Cu on In's site with added H near the interface of amorphous HfO2 on amorphous In2O3, 3.2 Å into the amorphous In2O3 from interface 1 by HISS (remark: one site in one model; includes a wider rearrangement of the stack; involves a charge at which the stack's own anions bond to each other; its depth differs with its charge; not checked against measurements) => (+4/+3) charge transition level above the a-In2O3 VBM 1.16 eV, (+3/+1) charge transition level above the a-In2O3 VBM 1.81 eV, (+3/0) charge transition level above the a-In2O3 VBM 1.70 eV